With r²SCAN+rVV10, we obtain for a gain peak (mostly the Si-H stretch of SiH bonded to three Si) in the infrared difference spectrum (after less before, reacting groups only, field normal to the surface, 20 cm-1 line width) of the step H* + H* → H2(g) (with one atom from each of two neighbouring top atoms that aren't dimerised (SiH-H and SiH-H); each site atom also has an outer H) on Si(001)-(2×1):H surface (2.4 nm² supercell) (remark: the product may have lower forms) a harmonic frequency of 2155 cm⁻¹.